DFT results

- LaZnHfAs<sub>3</sub> (lanthanum zinc hafnium arsenide) (space group No. 11), neutral Zn-on-As antisite (next to 1 Hf, 2 La and 3 Zn), relative to the pure elements, supercell of 24 atoms: DFT-HSE06 (remark: doubtful: it includes the strain energy of another functional's geometry) formation energy 2.52 eV
- BaMg2AgSi (space group I4mm), neutral Si-on-Mg antisite, 25-atom cell, from the pure elements: DFT-r2SCAN formation energy 0.40 eV